the elementary step (CH3)3CNH2(ad) → CH3C(CH2)(CH3)NH2(ad) + H(ad) on acac-modified Ir(111) (ligand density 3.1 nm⁻²) (1.61 nm² cell, acac: acetylacetonate) was studied in rev-vdW-DF2 (remark: the layer has a lower arrangement that the search missed; the layer rearranges into a higher form than its reference, and a lower one may exist; the search may have missed a lower arrangement of the layer), where its transition-state C–H bond length for the bond being broken equals 1.50 Å, its transition-state imaginary-mode wavenumber with immobile slab atoms, sign dropped equals 867 cm⁻¹, its net charge on the adsorbate at the saddle point (Bader partitioning) equals 0.24 e and its ZPE correction to the forward barrier equals -0.14 eV.
the elementary step CH3CH2I* → CH3CHI* + H* on the Rh(111) surface precovered by 2.5 Me-amd nm⁻² (1.57 nm² cell, Me-amd: N,N'-dimethylacetamidinate) was studied in rev-vdW-DF2 (remark: the barrier may be too high, as the path starts above the reactants' lowest state), where its transition-state C–H bond length for the bond being broken equals 1.37 Å, its transition-state imaginary-mode wavenumber with immobile slab atoms, sign dropped equals 586 cm⁻¹, its net charge on the adsorbate at the saddle point (Bader partitioning) equals 0.13 e and its ZPE correction to the forward barrier equals -0.13 eV.